First-principles data

compound  system  theory  remark  result
Si(100)(2×1)-Br, one Br atop each dimer atom  etch step (*Si)2SiBr2 + HBr(g) → (*Si)SiBr3 + *SiH (HBr breaking the Si-Si back bond; once the site has reacted with 1 Br2), 1.18 nm² cell  r2SCAN+rVV10  includes the strain of a crowded layer; one ligand starts as a bridge to another atom; other bonds change too  length of the new Si-Br bond in the product 2.27 Å; length of the new Si-H bond in the product 1.50 Å
OH-functionalized amorphous SiO2 at 4.1 OH/nm²  etch step (*O)3SiF + HBr(g) → (*O)2SiBrF + *OH (HBr breaking the Si-O back bond), at the Si that starts bonded to F at 1.58, O at 1.60, O at 1.61 and O at 1.63 Å, whose 1.63 Å bond breaks, 1.45 nm² cell  r2SCAN+rVV10  one patch of a glass that a learned potential made; one site of one small amorphous model; the reference surface relaxed to a lower form; the surface is metastable, as it has a lower form  length of the new Si-Br bond in the product 2.19 Å; length of the new O-H bond in the product 0.97 Å